Simulation summary

| compound | space group | system | theory | remark | energy of substitution [eV] |
|---|---|---|---|---|---|
| Ti$_6$CN$_5$ | P2/m, no. 10 | Cr replacing Ti (site 2 of 4), sublattice concentration 1/12 | PET-OMat-S (machine-learned potential) | - | 2.84 |
| Ti$_4$InAlC$_2$ | P$\bar{6}$m2, no. 187 | Zn replacing Al, sublattice concentration 1/4 | PET-OMAD-S (machine-learned potential) | - | 0.60 |
| AgAlSSe | R3m, no. 160 | Sb replacing Se, biaxially strained by +3% in the ordered crystal's own (0001) plane, 1 out of 7 | PET-OMat-S (machine-learned potential) | - | 1.15 |
| SrNbO$_3$ | C2/m, no. 12 | F replacing O (4-fold site), sublattice concentration 1/18 | SevenNet-0 (machine-learned potential) | - | 0.88 |
| In$_3$Ga$_2$Al$_3$N$_8$ | P3m1, no. 156 | Cd replacing Ga (site 2 of 2), sublattice concentration 1/6 | DFT-PBEsol | - | 3.16 |
| MgSe$_2$O$_5$ (magnesium diselenite) | Pbcn, no. 60 | S replacing Se, sublattice concentration 1/8 | DFT-PBEsol | - | -1.00 |
| MnGa$_4$ | R$\bar{3}$m, no. 166 | Sn replacing Ga, sublattice concentration 1/24 | DFT (LDA) | doubtful: it includes the strain energy of another functional's geometry | 0.78 |
| RuCuAl$_3$ | I4mm, no. 107 | Ge replacing Al (next to 2 Al, 4 Cu and 4 Ru), sublattice concentration 1/15 | PET-OMat-S (machine-learned potential) | - | 1.22 |
| TaMoS$_2$Se$_2$ | P$\bar{6}$m2, no. 187 | As replacing S, sublattice concentration 1/8 | DFT-PBE | doubtful: it includes the strain energy of another functional's geometry | 1.45 |
| Cs$_4$CdAsP | R3m, no. 160 | Bi replacing Cd, sublattice concentration 1/4 | DFT-PBEsol | - | 0.57 |
| W$_3$MoSe$_6$Te$_2$ | P3m1, no. 156 | Cl replacing Te (site 2 of 2), sublattice concentration 1/8 | PBE+D3(BJ) | - | -0.04 |
| antifluorite lithium selenide | Fm$\bar{3}$m, no. 225 | As replacing Se, sublattice concentration 1/16 | PW91 | doubtful: it includes the strain energy of another functional's geometry | 3.06 |
| HfTiB4 | P6/mmm | Ag substituting for Ti, 1 in 4 | DFT (r2SCAN) | - | 6.68 |
| Mg2PdAg | Cmmm | Hg substituting for Ag, under +1.2% of biaxial strain in the (110) plane, 1 in 8 | PET-OMAD-S (machine-learned potential) | - | -0.24 |
| Pb$_5$SeTe$_4$ | Fmmm, no. 69 | Ga replacing Pb (next to 4 Se and 2 Te), sublattice concentration 1/15 | vdW-DF-C09 | doubtful: it includes the strain energy of another functional's geometry | 0.99 |
| Sc$_4$GaN$_5$ | R$\bar{3}$m, no. 166 | Al replacing Ga, sublattice concentration 1/4 | MACE-MPA-0 (machine-learned potential) | - | -2.05 |
| Zr$_6$CN$_3$ | R3, no. 146 | O replacing N (site 1 of 3), sublattice concentration 1/9 | SevenNet-l3i5 (machine-learned potential) | - | -1.38 |
| InGaPAs | P3m1, no. 156 | Ge replacing In, sublattice concentration 1/9 | PET-OMat-S+D3(BJ) (machine-learned potential) | - | 0.59 |
| LaSc$_2$RuO$_6$ | R3, no. 146 | N replacing O (3-fold site), sublattice concentration 1/24 | DFT-PBE | doubtful: it includes the strain energy of another functional's geometry | 3.00 |
| HfSn$_3$S$_8$ | Cm, no. 8 | Sb replacing Sn (site 3 of 3), sublattice concentration 1/6 | DFT (LDA) | doubtful: it includes the strain energy of another functional's geometry | 0.88 |
| TiMoCoAl$_5$ | P4/mmm, no. 123 | Sc replacing Mo, sublattice concentration 1/4 | MACE-MPA-0 (machine-learned potential) | - | -0.64 |
| TaNbP$_2$ | P$\bar{6}$m2, no. 187 | Hf replacing Ta, sublattice concentration 1/9 | DFT (LDA) | doubtful: it includes the strain energy of another functional's geometry | -0.12 |
| W | Im-3m | V substituting for W, 1 in 32 | SevenNet-l3i5 (machine-learned potential) | - | -0.36 |
| In$_3$GaS$_4$ | P3m1, no. 156 | Sn replacing In (site 3 of 3), sublattice concentration 1/12 | MACE-MPA-0+D3(BJ) (machine-learned potential) | - | 0.39 |